Computed values

formula; functional; energy of the broken-symmetry quintet relative to the septet [kJ/mol]
gaseous MnF; ωB97M-V//PBE0-D3(BJ); 22.9